SOGGA run on Ga2Rh2Sr(100) surface (I4/mmm), 6.5 Å thick (remark: doubtful: it includes the strain energy of another functional's geometry) finished: surface energy per unit area = 1.5 J/m^2